Compound; Symmetry; Case; Functional; Remark; Result
CsH₂N; P1, No. 1; -; r²SCAN; -; average volume per atom 19.2 Å3/atom
ordered YSc₀.₅In₀.₅N₂; P4/mmm, No. 123; -1.5% biaxial strain in the (001) plane; r²SCAN; -; calculated direct band gap 0.370 eV
Ru₃CuAl₂; P3m1, No. 156; -; PBEsol; -; "density of states N(E) averaged over approximately EF ± 0.2 eV 0.892 states/eV per atom; Hill-averaged shear modulus GH 65.93 GPa; Hill-averaged Young's modulus 177.7 GPa; C11 339.9 GPa; C12 128.6 GPa; C13 114.3 GPa"
Co₂AlSi; P4/mmm, No. 123; -; r²SCAN+rVV10; -; total magnetic moment per atom 0.31 μB per atom
Hf₂N₂S; P3̄m1, No. 164; at 4 GPa; r²SCAN; -; average volume per atom 13.8 Å3/atom
LaAgO; P4/nmm, No. 129; -; r²SCAN; without LO-TO splitting; highest optical phonon frequency at Γ 439 cm-1
Sc₂O; P6₃mc, No. 186; -; r²SCAN; -; "unit-cell edge length a 3.218 Å; c-axis length 10.42 Å; mass per unit volume 3.765 g cm⁻³; mean distance to the closest neighbouring atom 2.226 Å"
Cs₂TiIBr₄Cl; I4mm, No. 107; -; HSE06; -; calculated energy band gap 2.26 eV
TiRe₃S₆Te₂; P3m1, No. 156; -; r²SCAN+D3(BJ); -; total magnetic moment per atom 0.08 μB per atom
Nb₃Mo; P4/mmm, No. 123; -; HSE06; -; density of states N(E) averaged over approximately EF ± 0.4 eV 0.988 states/eV per atom
CdAlSbSe; R3m; -; HSE06; -; "mass per unit volume 4.862 g cm⁻³; mean distance to the closest neighbouring atom 2.555 Å; unit-cell edge length a 4.352 Å; c-axis length 21.25 Å; average distance from the Al site to its 4 nearest neighbors 2.600 Å"
C49 HfGe₂; -; -4.5% biaxial strain in the (010) plane, other dimensions held; optB88-vdW; -; "density of states N(E) averaged over approximately EF ± 0.2 eV 0.283 states/eV per atom; ΔE vs. the undeformed cell 70.59 meV/atom; ⟨σ∥⟩ (tension positive) -15.12 GPa"